DFT results

Fe3Nb [Fm-3m] was studied in DFT (PBEsol), where its density ρ equals 8.717 g/cc, its average distance from each atom to its closest neighbor equals 2.526 angstrom, its cell parameter a equals 5.833 angstrom and its ⟨d⟩ from the Fe site to its 8 NNs equals 2.526 angstrom.
Ta2HfO6 [P-3m1] was studied in DFT (PBEsol), where its density ρ equals 11.52 g/cc, its average distance from each atom to its closest neighbor equals 2.125 angstrom, its cell parameter a equals 3.590 angstrom, its length of lattice vector c equals 8.217 angstrom and its ⟨d⟩ from the Ta site to its 8 NNs equals 2.145 angstrom.
Co3Ti3SiGe2 [P-62m] (ordering with P-62m symmetry, 67% of pairs unlike) was studied in DFT (PBE), where its density ρ equals 6.759 g/cc and its average distance from each atom to its closest neighbor equals 2.448 angstrom.
Within DFT (PBE), SiMo [Pm-3m] is found to have a density ρ of 7.283 g/cc, an average distance from each atom to its closest neighbor of 2.638 angstrom, a cell parameter a of 3.047 angstrom and a ⟨d⟩ from the Si site to its 8 NNs of 2.638 angstrom.
GaSi3 [Fm-3m] was studied in DFT (PBE), where its density ρ equals 4.082 g/cc, its average distance from each atom to its closest neighbor equals 2.730 angstrom, its cell parameter a equals 6.304 angstrom and its ⟨d⟩ from the Si site to its 8 NNs equals 2.730 angstrom.
In experiments on ZrI4 (P2/c), the density is 4.793 g/cm³ (monoclinic). Within PBE+D3(BJ), ZrI4 [P2/c] is found to have a density ρ of 4.999 g/cc, an average distance from each atom to its closest neighbor of 2.779 angstrom, a cell parameter a of 7.165 angstrom, a unit-cell parameter b of 8.348 angstrom, a length of lattice vector c of 7.012 angstrom and a β angle of the conventional unit cell of 108.5 degrees.
When AgTaO3 (perovskite type) is measured, the density is 9.244 g/cm³ (X-ray cell volume). AgTaO3 (silver tantalate) [Cmcm] was studied in DFT (PBE), where its density ρ equals 6.287 g/cc, its average distance from each atom to its closest neighbor equals 1.970 angstrom, its cell parameter a equals 7.538 angstrom, its unit-cell parameter b equals 8.352 angstrom, its length of lattice vector c equals 5.652 angstrom and its ⟨d⟩ from the Ag site to its 4 NNs equals 2.382 angstrom.
In2AlN3 [Cm] was studied in DFT (PBEsol), where its density ρ equals 6.037 g/cc, its average distance from each atom to its closest neighbor equals 1.996 angstrom, its cell parameter a equals 12.51 angstrom, its unit-cell parameter b equals 3.377 angstrom, its length of lattice vector c equals 8.066 angstrom and its β angle of the conventional unit cell equals 105.3 degrees.
CuPt-type In0.5Ga0.5P was studied in DFT (PBE), where its density ρ equals 4.331 g/cc, its average distance from each atom to its closest neighbor equals 2.434 angstrom, its cell parameter a equals 4.053 angstrom, its length of lattice vector c equals 19.93 angstrom and its ⟨d⟩ from the P site to its 4 NNs equals 2.486 angstrom.
Within DFT (PBEsol), In2Au3 [C2/m] is found to have a density ρ of 14.06 g/cc, an average distance from each atom to its closest neighbor of 2.766 angstrom, a cell parameter a of 9.272 angstrom, a unit-cell parameter b of 3.659 angstrom, a length of lattice vector c of 6.726 angstrom and a β angle of the conventional unit cell of 121.8 degrees.
Experimentally, LuSBr (Pmmn) has a density of 5.67 g/cm³ (FeOCl type, X-ray density). LuSBr [Pmmn] was studied in rev-vdW-DF2, where its density ρ equals 5.776 g/cc, its average distance from each atom to its closest neighbor equals 2.683 angstrom, its cell parameter a equals 3.923 angstrom, its unit-cell parameter b equals 5.257 angstrom, its length of lattice vector c equals 7.999 angstrom and its ⟨d⟩ from the Lu site to its 6 NNs equals 2.691 angstrom.
Li2HgGa2As [P3m1] was studied in DFT (PBEsol), where its density ρ equals 6.328 g/cc, its average distance from each atom to its closest neighbor equals 2.653 angstrom, its cell parameter a equals 4.277 angstrom, its length of lattice vector c equals 7.103 angstrom and its ⟨d⟩ from the Hg site to its 10 NNs equals 2.814 angstrom.
Experimentally, BaS (Fm-3m) has a density of 4.25 g/cm³ and a = 6.39 Å (rock salt). Within DFT (PBEsol), rocksalt barium monosulfide [Fm-3m] is found to have a density ρ of 4.369 g/cc, an average distance from each atom to its closest neighbor of 3.181 angstrom, a cell parameter a of 6.362 angstrom and a ⟨d⟩ from the Ba site to its 6 NNs of 3.181 angstrom.
Measurements on CaSi2 (C12, R-3m) find a density of 2.5 g/cm³. Within DFT (PBEsol), AlB2-type calcium disilicide [P6/mmm] is found to have a density ρ of 2.688 g/cc, an average distance from each atom to its closest neighbor of 2.605 angstrom, a cell parameter a of 4.052 angstrom, a length of lattice vector c of 4.182 angstrom and a ⟨d⟩ from the Ca site to its 12 NNs of 3.138 angstrom.
Experimentally, unstrained RhSb3 (skutterudite, Im-3) has a density of 7.9 g/cm³ (298 K, X-ray density). Within DFT-LDA, RhSb3 [Im-3] (-2.4% biaxial strain in the (001) plane) is found to have a density ρ of 8.264 g/cc, an average distance from each atom to its closest neighbor of 2.562 angstrom, a minimum first-shell coordination distance d_min of Sb of 2.549 angstrom, a distance from antimony to the furthest atom in its first coordination sphere of 2.935 angstrom and an out-of-plane strain ε⊥ for the (001) orientation of 1.453 %.
Within DFT (PBEsol), NbZrC2 [R-3m] is found to have a density ρ of 7.354 g/cc, an average distance from each atom to its closest neighbor of 2.256 angstrom, a cell parameter a of 3.210 angstrom, a length of lattice vector c of 15.80 angstrom and a ⟨d⟩ from the Zr site to its 6 NNs of 2.309 angstrom.